Task: estimate the DFT (PBEsol) result for In3GaN2As2 (space group P-4m2).
Answer: mass density 6.183 g/cc, mean nearest-neighbour distance 2.269 Å, lattice constant a 3.805 Å, unit cell dimension c 21.97 Å and mean bond length between the N site and its 4 nearest neighbours 2.194 Å

Task: estimate the DFT (PBE) result for rhombohedral PtPd (space group R-3m, rhombohedral).
Answer: mass density 16.23 g/cc, mean nearest-neighbour distance 2.784 Å, lattice constant a 2.789 Å, unit cell dimension c 27.48 Å and mean bond length between the Pt site and its 12 nearest neighbours 2.800 Å

Q: What does DFT (PBE) give for CoPtPd2Si4 (space group Pm)?
A: The mass density is 8.428 g/cc, the mean nearest-neighbour distance is 2.375 Å, the lattice constant a is 5.511 Å, the cell parameter along the b axis is 3.448 Å, the unit cell dimension c is 6.007 Å and the lattice angle β of the conventional cell is 90.52 deg.

Q: What does r2SCAN+rVV10 give for AgSb2AlS5 (space group P3m1)?
A: The mass density is 4.775 g/cc, the mean nearest-neighbour distance is 2.582 Å, the lattice constant a is 3.759 Å, the unit cell dimension c is 15.31 Å and the avg. 1NN shell distance (S site) is 2.698 Å.